Calculated properties

Crystal  Symmetry  Case  Method  Remark  Result  expt.
CdInPS  R3m  +1.2% uniaxial strain along [0001]  r2SCAN meta-GGA  -  theoretical band gap 1.1 eV  -
MgCd₄Hg₃Se₈  P3m1, No. 156  -  PET-MAD-S 1.6+D3(BJ) (machine-learned potential)  -  volume 28 Å³/atom  -
SrPbHf₂O₆  Imm2, No. 44  +2% uniaxial strain along [001]  r2SCAN meta-GGA  without LO-TO splitting  top optical phonon 802 cm-1  -
KSnH  Ama2, No. 40  -3% biaxial strain in the (001) plane  HSE06 hybrid DFT  doubtful: the cells may differ in a second way, such as a distortion that only some of them made, so their differences needn't come from the stated change  lowest optical phonon at the zone centre (negative if imaginary) -56.16 cm⁻¹  -
Ba₃GeO  Imma, No. 74  -  r2SCAN meta-GGA  -  lowest optical phonon at the zone centre (negative if imaginary) 13.11 cm⁻¹  -
MoWS₄  P6̄m2, No. 187  -  PET-OMAD-S+D3(BJ) (machine-learned potential)  -  volume 16 Å³/atom  -
ReO3-type WO₃  -  -  DD-PBE0  -  theoretical band gap 1.5 eV  WO3 (phase not stated): band gap = 2.8 eV (orthorhombic)
Cd₂Zn₂SSe₃  Amm2, No. 38  -  r2SCAN-L  -  hole mass (harmonic mean over directions) 0.275 m_e  -
Zn3CdSb8  P1  -  PET-OMat-S (machine-learned potential)  -  shear modulus (Hill average) 17.85 GPa; Young's modulus (Hill average) 45.75 GPa; highest zone-centre vibration of the computed cell 184.4 cm⁻¹; energy of mixing from ZnSb2 and CdSb2 in the Pna21 structure 4.040 meV/atom; Poisson's ratio (Hill average) 0.281; longitudinal speed of sound in a polycrystal 3.337 km/s  -
Ni₄SiAs₃  P6̄m2, No. 187  -  DFT (PBEsol)  -  bulk modulus 163 GPa  -
BaSr₂In₄O₉  R32, No. 155  -  DFT (PBEsol)  -  elastic constant C44 21.09 GPa; highest zone-centre vibration of the computed cell 649.2 cm⁻¹; Poisson's ratio (Hill average) 0.352; longitudinal speed of sound in a polycrystal 5.228 km/s; transverse speed of sound in a polycrystal 2.496 km/s; elastic Debye temperature 340.3 K  -
ScAlN2  P4/nmm  -  MS-PBEl  -  volume 10 Å³/atom  -